LDA on r²SCAN+rVV10 geometries run on free-standing Al2O3(100) (θ parent phase, C2/m, thickness of 8 cation layers), indices defined for lattice constants 11.8, 2.9, 5.6 Å, nothing adsorbed (remark: not checked against measurements) finished: surface energy per unit area (mean of both faces) = 0.91 J/m², energy relative to the bulk α (corundum, R-3c) phase = 243.6 meV per cation, energy of the crystal that it was cut from relative to the bulk α (corundum, R-3c) phase = 127.8 meV per cation, vacuum-level difference ΔE_vac between the two sides (absolute value) = 0.00 eV
collision-limit rate theory on CCSD(T)//ωB97X-D3(BJ) run on gas-phase ligand exchange between TiCl4 and AlH3 to form TiHCl3 and AlH2Cl (remark: not checked against measurements; no saddle was found, and the real rate may be far lower) finished: log10 k∞ at 100 °C (upper limit, k∞ in cm³ molecule⁻¹ s⁻¹) = -9.6, log10 k∞ at 200 °C (upper limit, k∞ in cm³ molecule⁻¹ s⁻¹) = -9.4, log10 k∞ at 300 °C (upper limit, k∞ in cm³ molecule⁻¹ s⁻¹) = -9.4, log10 k∞ at 400 °C (upper limit, k∞ in cm³ molecule⁻¹ s⁻¹) = -9.3